DFT results

Crystal, Symmetry, Functional, Result
Cu4TiS4, I-42m, r2SCAN, root-mean-square displacement of Cu along one axis at 298 K 0.114 Å; root-mean-square displacement of Ti along one axis at 298 K 0.071 Å; root-mean-square displacement of S along one axis at 298 K 0.090 Å
AlRhF6, R-3, r2SCAN, root-mean-square displacement of Al along one axis at 298 K 0.069 Å; root-mean-square displacement of Rh along one axis at 298 K 0.062 Å; root-mean-square displacement of F along one axis at 298 K 0.090 Å
CsLiBr2, P4/nmm, r2SCAN+rVV10, root-mean-square displacement of Cs along one axis at 298 K 0.171 Å; root-mean-square displacement of Li along one axis at 298 K 0.183 Å; root-mean-square displacement of Br along one axis at 298 K 0.170 Å
Ca2YSbO6, Pc, r2SCAN, root-mean-square displacement of Ca along one axis at 298 K 0.082 Å; root-mean-square displacement of Y along one axis at 298 K 0.080 Å; root-mean-square displacement of Sb along one axis at 298 K 0.056 Å; root-mean-square displacement of O along one axis at 298 K 0.094 Å
LiP, P21/c, r2SCAN, root-mean-square displacement of Li along one axis at 298 K 0.150 Å; root-mean-square displacement of P along one axis at 298 K 0.100 Å
Na2Zn(SeO4)2·2H2O, P-1, r2SCAN, root-mean-square displacement of Na along one axis at 298 K 0.146 Å; root-mean-square displacement of Zn along one axis at 298 K 0.106 Å; root-mean-square displacement of H along one axis at 298 K 0.165 Å; root-mean-square displacement of Se along one axis at 298 K 0.092 Å; root-mean-square displacement of O along one axis at 298 K 0.120 Å
ScFe4Al8, I4/mmm, r2SCAN, root-mean-square displacement of Sc along one axis at 298 K 0.080 Å; root-mean-square displacement of Fe along one axis at 298 K 0.063 Å; root-mean-square displacement of Al along one axis at 298 K 0.074 Å
stannite Cu2HgGeS4, I-42m, r2SCAN, root-mean-square displacement of Cu along one axis at 298 K 0.130 Å; root-mean-square displacement of Hg along one axis at 298 K 0.141 Å; root-mean-square displacement of Ge along one axis at 298 K 0.088 Å; root-mean-square displacement of S along one axis at 298 K 0.099 Å